ZrMnCuS4 (Imma), substitutional As impurity at the S site (next to 1 Cu, 1 Mn and 2 Zr), 1 in 16 | r2SCAN meta-GGA | density of states N(E) averaged over approximately E_F ± 0.4 eV 0.311 states/eV per atom | spin polarisation near the Fermi level 75.20 % | total spin magnetic moment of the cell 15.02 Bohr magnetons | largest atomic spin magnetic moment 3.963 Bohr magnetons
RbSmC2O6 (C2/c) | DFT (PBEsol) | net spin moment 0.50 μB per atom
NiTbMg (001) surface (Cmcm), 3.9 Å film | DFT (PBEsol) | mean nearest-neighbor separation 2.508 angstrom | slab thickness d between the centres of the outermost atoms 2.080 angstrom | smallest interatomic separation 2.388 angstrom
PdPt3Ni4Ge2Ti2 (I4mm) | MACE-MPA-0 (machine-learned potential) | heat of formation -0.45 eV atom⁻¹
CrTi8WC10 (C2/m), neutral W antisite on the Ti site (site 2 of 4), 40-atom cell | optB88-vdW | density of states N(E) averaged over approximately E_F ± 0.4 eV 0.316 states/eV per atom | spin polarisation near the Fermi level 10.38 % | total spin magnetic moment of the cell 3.424 Bohr magnetons | largest atomic spin magnetic moment 1.733 Bohr magnetons
Al2Mg2Se5 (P-3m1), 2D slab, 2 layers | HSE12s | calculated E_gap 2.31 eV
InCoIrHf (110) surface (F-43m), 9.0 Å film | DFT (PBEsol) | calculated E_gap 0.00 eV
Al2Au3 (100) surface (Pnma), 11.9 Å film | HSEsol | calculated E_gap 0.00 eV
TiHfAsP (P-6m2), substitutional Sc impurity at the Hf site, 1 in 8 | r2SCAN meta-GGA | substitutional energy -0.46 eV
CrV2S6 (C2/m), 2D slab, 1 layer | GAM | net spin moment 0.45 μB per atom
CrSrBaO4 (100) surface (P2_1/m), 11.1 Å film | HSE06 hybrid DFT | calculated E_gap 2.59 eV
CrMoV2 (Fm-3m) | DFT (PBEsol) | mean atomic volume 13.0 Å³/atom